1. hydroxylated monoclinic ZrO2(-111), with 4.5 bridging OH per nm², reaction O-H* + Hf(NMe2)4 → O-Hf(NMe2)3* + HNMe2 (Hf(NMe2)4 = tetrakis(dimethylamido)hafnium) at a full inhibitor layer of acetylacetone (enol) (bound by Hacac + OH* → C5H7O2* + H2O; 3.0 per nm²), 1.33 nm² cell: optB88-vdW//r2SCAN+rVV10 (remark: not checked against measurements) energy of the adsorbed products relative to the separated reactants 1.97 eV
2. clean Mo(110) surface, reaction [C6H6N]* + MoOCl4 → Cl* + [C6H6N]MoOCl3* at a full inhibitor layer of aniline (bound by aniline → C6H6N* + ½ H2; 2.6 per nm²), supercell area of 1.54 nm²: optB88-vdW//r2SCAN+rVV10 (remark: not checked against measurements) energy of the adsorbed products relative to the separated reactants -1.70 eV
3. the reaction SiClI3* → SiI3* + Cl* on Si-terminated Mo3Si(110): rev-vdW-DF2 (remark: not checked against measurements) reaction energy for separately adsorbed reactants and products -0.23 eV
4. a-SiOₓ (x = 1.75, Si$_{40}$O$_{70}$ model), reaction Si-O + H2O → Si-OH + H-O of one molecule with one Si-O bond, at one 1.64 Å bond picked for a low transition state and for a low product, with the attacked Si bonded to 3 O and 1 Si, and the leaving O to 2 Si at an angle of 139° to the bond: r2SCAN on r2SCAN+rVV10 geometries (remark: the same calculation in r2SCAN+rVV10 missed its lab check on reaction energies; the glass is a bond-switching model) ΔE$_r$ with respect to the isolated gas molecule and the empty glass host (exothermic if < 0) -0.52 eV
5. the reaction H2* + Cl* → HCl* + H* on Co(0001): rev-vdW-DF2 (remark: not checked against measurements) reaction energy for separately adsorbed reactants and products 1.03 eV
6. clean Cu(110) surface, reaction aniline → C6H6N* + H* (by C-H scission), supercell area of 1.08 nm²: r2SCAN+rVV10 (remark: not checked against measurements) energy of the adsorbed products relative to the separated reactants -1.15 eV
7. Si(100)-2×1:H, with a single H on every dimer atom, reaction Si2H6 → SiH2(SiH3)* + H* (opening one of the surface's Si-Si bonds), supercell area of 1.18 nm²: ωB97M-V//r2SCAN+rVV10 with a CCSD(T) cluster correction (remark: not checked against measurements) energy of the adsorbed products relative to the separated reactants -0.44 eV
8. bond scission in adsorbed CH$_3$CH(CH$_2$)O yielding CH$_3$CH(CH)O* + H* on the Si/Ti-terminated (131) plane of the C54 polymorph of TiSi$_2$ (Miller indices for a < b < c): RPBE//rev-vdW-DF2 (remark: not checked against measurements) reaction energy for separately adsorbed reactants and products 0.51 eV
9. dissociation of adsorbed CHC into adsorbed C2 and H on the Al/Ni-terminated NiAl(110) surface: RPBE//rev-vdW-DF2 (remark: not checked against measurements) reaction energy for separately adsorbed reactants and products 0.36 eV
10. reaction Al(CH3)(Cp)* → Al(CH3)* + (Cp)* on Al-terminated Al3Ta(110): RPBE//rev-vdW-DF2 (remark: this method puts whole depositions too far uphill) reaction energy for separately adsorbed reactants and products -0.06 eV
11. dehydrated surface of amorphous SiO$_2$ bearing strained, exposed Si centers and 1.4 free OH groups per square nanometer, reaction Ru(tmm)(CO)3 → Ru(tmm)(CO)2* + CO (Ru(tmm)(CO)3 = tricarbonyl(trimethylenemethane)ruthenium) at a full inhibitor layer of aniline (bound by aniline → C6H6N* + H*; 1.4 per nm²), supercell area of 1.45 nm²: r2SCAN+rVV10 (remark: not checked against measurements; one patch of a glass that a learned potential made; the slab has a lower form) energy of the adsorbed products relative to the separated reactants 0.67 eV, ΔE$_{rxn}$ (separated reactants → separated products) 0.80 eV
12. dissociation of adsorbed CH$_2$CHCH$_2$ into adsorbed CH$_2$CHCH and H on the Al/Rh-terminated RhAl(110) surface: RPBE//rev-vdW-DF2 (remark: not checked against measurements) reaction energy for separately adsorbed reactants and products 0.67 eV